{"compound": "Cr7Mn", "space_group": "R-3m", "method": "DFT (r2SCAN)", "calculated band gap [eV]": 0.0}
{"compound": "NpF4", "space_group": "C2/c", "method": "hybrid DFT (HSE06)", "calculated band gap [eV]": 3.9}
{"compound": "AuK2Br2Cl2", "space_group": "Fmmm, orthorhombic", "method": "hybrid DFT (HSE06)", "calculated band gap [eV]": 1.3}
{"compound": "TaCrCa2O6", "space_group": "P2_1/m, monoclinic", "method": "r²SCAN+U", "calculated band gap [eV]": 2.7}